Formula; System; Method; Remark; Result
clean (100)-oriented tungsten surface; one impact of a neutral 8 eV He atom, incidence along the surface normal, impact parameter 1.27 Å with respect to first-layer W and 1.01 Å with respect to W at 1.5 Å depth, surface temperature 0 K, depth counted downward from the top host atom; r²SCAN molecular dynamics; one trajectory, not a mean; "r(projectile–nearest atom) at t = 0.7 fs 3.51 angstrom; r(projectile–nearest atom) at t = 4 fs 2.91 angstrom; r(projectile–nearest atom) at t = 7.4 fs 2.35 angstrom; r(projectile–nearest atom) at t = 10.8 fs 1.83 angstrom; r(projectile–nearest atom) at t = 14.7 fs 1.47 angstrom; r(projectile–nearest atom) at t = 15.6 fs 1.46 angstrom"
clean (111)-oriented platinum surface; one impact of a neutral 4 eV Xe atom, θ_i = 45° from the normal, impact parameters b_1 = 0.92 Å and b_2 = 1.05 Å (both top-layer Pt), T_s = 0 K, depth = 0 at the topmost host atom, negative above; r²SCAN molecular dynamics; one trajectory, not a mean; "r(projectile–nearest atom) at t = 154.1 fs 2.24 angstrom; r(projectile–nearest atom) at t = 178.1 fs 2.49 angstrom; r(projectile–nearest atom) at t = 214.1 fs 3.09 angstrom; r(projectile–nearest atom) at t = 250.1 fs 3.56 angstrom; r(projectile–nearest atom) at t = 322.1 fs 4.22 angstrom; r(projectile–nearest atom) at t = 358.1 fs 4.60 angstrom"
clean Si(100)-p(2×2) with buckled dimers; one impact of a neutral 5 eV F atom, incidence along the surface normal, impact parameter 1.79 Å with respect to first-layer Si and 0.84 Å with respect to Si at 1.4 Å depth, surface temperature 0 K, depth counted downward from the top host atom; r²SCAN molecular dynamics; one trajectory, not a mean; "r(projectile–nearest atom) at t = 39.1 fs 1.59 angstrom; r(projectile–nearest atom) at t = 48.7 fs 1.68 angstrom; r(projectile–nearest atom) at t = 71.9 fs 1.62 angstrom; r(projectile–nearest atom) at t = 105.4 fs 2.30 angstrom; r(projectile–nearest atom) at t = 171.1 fs 2.02 angstrom; r(projectile–nearest atom) at t = 243.1 fs 2.13 angstrom"